PW91 predicts that fcc Sn (+1.2% uniaxial deformation along [111]) has a density of states within about 0.2 eV of the Fermi energy of 0.531 states/eV per atom and a mean magnitude of the group velocity on the Fermi surface of 14.96 10⁵ m/s.